Computed values

crystal  space group  system  functional  remark  bulk modulus B [GPa]  experiment
CuNiPt6  I4/mmm  -  MACE-MPA-0 (machine-learned potential)  -  231  -
Zr4AlSiC2  No. 187  -  SevenNet-l3i5 (machine-learned potential)  -  133  -
Ti2MnAu9  No. 123  -  PET-OMat-S (machine-learned potential)  -  116  -
CaPdP  Pmc21  -  PET-OMat-S (machine-learned potential)  -  79  -
hexagonal PtSn  -  -  DFT-PBEsol  -  147  -
Cu8Al  No. 139  -  GFN1-xTB (tight binding)  -  59  -
MoZn4Cd2  No. 139  -  MACE-MPA-0 (machine-learned potential)  -  111  -
Zn3STe2  No. 21  -  Stillinger-Weber (force field)  doubtful: it relaxed to a cell whose proportions differ from the given one's by over 8%  99  -
strontium orthogermanate  No. 139  -  SevenNet-0 (machine-learned potential)  -  111  -
carbon dioxide  No. 64  -  DFT (LDA)  -  16  CO2 (I, Pa-3): bulk modulus = 6 GPa (high-pressure phase, zero-pressure value)
BeCd3S2Se2  No. 160  -  PET-MAD-S 1.6+D3(BJ) (machine-learned potential)  -  60  -
HfSiC2  No. 186  -  PET-OMAD-S (machine-learned potential)  -  168  -
In3GaAs3Bi  No. 123  -  PET-OMAD-S (machine-learned potential)  -  60  -
BaRh2O6  No. 162  -  SevenNet-0 (machine-learned potential)  -  83  -
NbPSe  No. 129  -  DFT-r2SCAN  -  44  -
zinc indium selenide  No. 111  -  DFT-PBEsol  -  39  -
AgCuZn4  No. 12  -  DFT-r2SCAN  -  112  -
Cu  Fm-3m  -  DFT-r2SCAN  -  163  bulk modulus = 140 GPa (cold-drawn)
Ca2LaBiO6  No. 12  -  DFT-PBEsol  -  121  -
Y6IrO12  No. 148  -  MACE-MPA-0 (machine-learned potential)  -  141  -
Sc4RuFe  No. 97  P = 4 GPa  DFT-PBEsol  -  113  -
RbMgAgTe2  No. 119  -  DFT-r2SCAN  -  23  -
Ru3NiAl6  No. 38  -  PET-OMat-S (machine-learned potential)  -  164  -
SnTiSe4  No. 112  -  SevenNet-l3i5 (machine-learned potential)  -  14  -